Calculated properties

| formula | space group | case | theory | remark | highest phonon wavenumber at q = 0 (without LO–TO splitting) [cm-1] |
|---|---|---|---|---|---|
| ZnRh2In | No. 225 | in the FeRh2In lattice | MACE-MPA-0 (machine-learned potential) | without LO-TO splitting | 188 |
| RbTl2TaO4 | No. 8 | - | DFT (PBEsol) | without LO-TO splitting | 839 |
| Co2FeAl | No. 225 | uniaxial [111] strain of -1.5% | DFT (PBEsol) | without LO-TO splitting | 380 |
| Pd6InSb | No. 187 | - | DFT (PBEsol) | without LO-TO splitting | 210 |
| TeSe3O8 | No. 40 | - | r2SCAN+D3(BJ) | without LO-TO splitting | 911 |
| Sn5C | No. 156 | - | r2SCAN meta-GGA | without LO-TO splitting | 525 |
| TaBrCl | P3m1 | - | rVV10 | doubtful: the cells may be in different spin or electronic states, so their differences needn't come from the stated change; without LO-TO splitting | 265 |
| HfAuCoZn | No. 216 | - | HSE06 hybrid DFT | not the ground state; without LO-TO splitting | 175 |
| Mg4S2SeTe | I-42m | - | r2SCAN meta-GGA | without LO-TO splitting | 318 |
| CaNi2Ga | P63/mmc | - | DFT (PBEsol) | without LO-TO splitting | 277 |
| SrAu2In | No. 166 | - | DFT (PBEsol) | without LO-TO splitting | 150 |
| WC-type zirconium monotelluride | - | uniaxial strain ∥ [11-20]: +1.5%, transverse dimensions constant | DFT (PBEsol) | without LO-TO splitting | 205 |
| CaSbN | No. 11 | - | HSE06 hybrid DFT | without LO-TO splitting | 644 |
| Au2In3Ag | No. 160 | - | DFT (PBEsol) | without LO-TO splitting | 150 |
| CuInI4 | No. 82 | - | DFT (PBEsol) | without LO-TO splitting | 172 |
| NbRuMo4 | No. 156 | - | DFT (PBEsol) | without LO-TO splitting | 240 |